Calculated properties

Formula; System; Method; Remark; Result
pair of neutral Al and Mo atoms in vacuum; lowest electronic state found, relative to the separate atoms; scalar-relativistic MP2; not checked against measurements; "interaction energy at a separation of 0.25 Å 6194.0 eV; interaction energy at a separation of 0.3 Å 4038.0 eV; interaction energy at a separation of 0.35 Å 2782.8 eV; interaction energy at a separation of 0.4 Å 2003.6 eV; interaction energy at a separation of 0.45 Å 1466.7 eV; interaction energy at a separation of 0.5 Å 1070.9 eV"
pair of neutral Be and C atoms in vacuum; lowest electronic state found, relative to the separate atoms; scalar-relativistic CCSD(T); not checked against measurements; "interaction energy at a separation of 0.6 Å 48.74 eV; interaction energy at a separation of 0.7 Å 31.99 eV; interaction energy at a separation of 0.8 Å 20.96 eV; interaction energy at a separation of 0.9 Å 13.23 eV; interaction energy at a separation of 1 Å 8.017 eV; interaction energy at a separation of 1.1 Å 4.369 eV"